Calculated properties

formula & symmetry & case & theory & calculated band gap [eV] \\
\hline
Co₄GeTi & P6̄m2 & external pressure of 10 GPa & r2SCAN & 0.0 \\
ordered Hf₀.₂₅Ti₀.₇₅O₂ & Cm & under biaxial strain of +3.6% in the (001) plane & GFN1-xTB (tight binding) & 1.9 \\